- amorphous Al2O3 surface with an OH density of 7.2 nm⁻², reaction Mo(CO)6 → Mo(CO)5* + CO at a full inhibitor layer of 1,3-dimethylimidazol-2-ylidene (bound by IMe → IMe*; 0.9 per nm²), 1.11 nm² supercell: HSE06-D3(BJ)//r²SCAN+rVV10 (remark: not checked against measurements; one patch of a glass that a learned potential made; the slab has a lower form) transition-state energy (relative to the separated reactants) 0.22 eV, activation barrier (from the adsorbed state) 1.15 eV, reaction energy (from the separated reactants to the adsorbed products) -0.45 eV, reaction energy (from the separated reactants to the separated products) -0.26 eV